With r2SCAN meta-GGA, we obtain for VWTaRu (space group #216) a density of states within about 0.2 eV of the Fermi level of 0.728 states/eV per atom, a shear modulus (Hill average) of 107.6 GPa, a Young's modulus (Hill average) of 283.6 GPa, an elastic constant C11 of 436.6 GPa, an elastic constant C12 of 171.8 GPa and an elastic constant C44 of 93.61 GPa. With PBEsol0+SOC, we obtain for Cd$_2$Hg$_3$STe$_4$ (space group #8) (uniaxial strain ∥ [010]: -2.4%) a calculated band gap of 0.67 eV. With r²SCAN+rVV10, we obtain for Pd$_2$AgZn (space group #225) a density of states within about 0.2 eV of the Fermi level of 0.186 states/eV per atom and a mean Fermi velocity of 9.666 10⁵ m/s. Calculations on 1T-MnSe$_2$ (space group #164) with HISS yield a magnetic moment of 1.00 μB per atom. When MnSe2 (P-3m1) is measured, the saturation moment per atom is 1.3 μB (monolayer, film, approximate, MBE-grown on GaSe-seeded GaAs). With DFT (PBEsol), we obtain for ZnAl$_2$HfO$_6$ (space group #146) an electron effective mass of 0.41 electron masses. Calculations on WMo2Pt (space group P4/mmm) with DFT (PBEsol) yield a bulk modulus of 301 GPa. With r2SCAN meta-GGA, we obtain for K$_2$Na$_2$ZrS$_3$Se (space group #8) a mean distance from the K site to its first shell of neighbours of 3.825 Å. With HSE06 hybrid DFT, we obtain for InAl$_4$As$_2$Sb$_3$ (space group #8) (uniaxial strain ∥ [010]: -2%) a calculated smallest direct gap of 1.479 eV, an energy relative to the unstrained cell of 3.177 meV/atom and a uniaxial stress, positive in tension of -1.864 GPa. With DFT (PBEsol), we obtain for ZnSc$_4$Zr (space group #123) an elastic constant C33 of 94.47 GPa, an elastic constant C44 of 53.63 GPa, a Drude plasma energy (mean over directions) of 2.906 eV, a Drude plasma energy (in the basal plane) of 2.998 eV, a Drude plasma energy (along c) of 2.713 eV and a resistivity times mean free path, ρλ (mean over directions) of 16.48 10⁻¹⁶ Ω m². With PET-OMat-S (machine-learned potential), we obtain for Ba$_4$SiGeTe$_8$ (space group #6) a volume of 39.3 Å³ per atom. With r2SCAN meta-GGA, we obtain for Ag$_2$GeTe$_3$ (space group #36) (remark: without LO-TO splitting) a highest zone-center phonon of 232 cm⁻¹. With DFT (PBEsol), we obtain for TiNbWAl (space group #99) (at a pressure of 5 GPa) (remark: without LO-TO splitting) a highest zone-center phonon of 326 cm⁻¹. With OFR2, we obtain for FeCo$_2$PdN (space group #123) (shear strain of +2.25% between the [110] and [001] directions) a magnetic moment of 1.24 μB per atom. Calculations on BeSnAs$_2$ (space group #122) (in the BeSnP$_2$ lattice) with SCAN+rVV10 yield a calculated band gap of 0.64 eV. Calculations on Y$_2$AuIn (space group #123) with BLYP (remark: doubtful) yield a mean Fermi velocity of 4.176 10⁵ m/s. With r²SCAN+rVV10, we obtain for SnSc$_2$Se$_4$ (space group #166) a hole mass (harmonic mean over directions) of 0.646 m_e. With r2SCAN meta-GGA, we obtain for Ti$_2$W$_2$CN (space group #44) a calculated band gap of 0.00 eV. With DFT-LDA, we obtain for MnPt (space group #51) (remark: doubtful: it includes the strain energy of another functional's geometry) a formation energy of 0.01 eV per atom. Calculations on In$_5$PSb$_4$ (space group #160) ((0001) plane strained biaxially by +3%) with HISS yield a volume of 33.9 Å³ per atom. Calculations on BaAgZnIn (space group R3m) with DFT (PBEsol) yield a volume of 27.3 Å³ per atom. With Stillinger-Weber (force field), we obtain for tetragonal Cd4SSeTe2 (space group I-42m, tetragonal) an elastic constant C44 of 30.55 GPa, a Poisson's ratio (Hill average) of 0.276, a longitudinal speed of sound in a polycrystal of 3.812 km/s, a transverse speed of sound in a polycrystal of 2.121 km/s and an elastic Debye temperature of 226.5 K. Calculations on SrC2 (space group P42/mnm) with G0W0+BSE yield a binding energy of the lowest direct exciton of 0.671 eV and a refractive index at 589 nm with excitons of 1.863. With revPBE0, we obtain for MgHg$_3$Te$_4$ (space group #38) a calculated smallest direct gap of 1.142 eV. With DFT (PBEsol), we obtain for CdLiVO$_4$ (space group #63) (at a pressure of 5 GPa) (remark: without LO-TO splitting) a highest zone-center phonon of 875 cm⁻¹. With DFT-LDA, we obtain for HfTiOS (space group R3m) a density of states within about 0.2 eV of the Fermi level of 0.478 states/eV per atom and a mean Fermi velocity of 4.017 10⁵ m/s. Calculations on BaMgGaSn$_2$ (space group #119) with r2SCAN meta-GGA yield a volume of 28.6 Å³ per atom. With HSE06 hybrid DFT, we obtain for NbRhCu$_4$ (space group #216) (at a pressure of 6 GPa) a density of states within about 0.2 eV of the Fermi level of 0.149 states/eV per atom. Calculations on CsRbCaF$_4$ (space group #107) with DFT (PBEsol) yield a volume of 20.2 Å³ per atom. With r2SCAN meta-GGA, we obtain for Cu2Au2Ag (space group C2/c) a volume of 15.2 Å³ per atom. Calculations on rutile SnO$_2$ (at a pressure of 15 GPa) with GLLB-SC yield a hole mass (harmonic mean over directions) of 1.585 m_e. With MACE-MPA-0 (machine-learned potential), we obtain for Ge$_5$SSe$_3$Te (space group #160) (at a pressure of 3 GPa) (remark: doubtful: this method may have relaxed the cell to another structure than the given one; without LO-TO splitting) a highest zone-center phonon of 207 cm⁻¹. Calculations on Sn$_2$SiGe$_2$ (space group #160) (at a pressure of 4 GPa) with HISS yield a calculated band gap of 0.00 eV.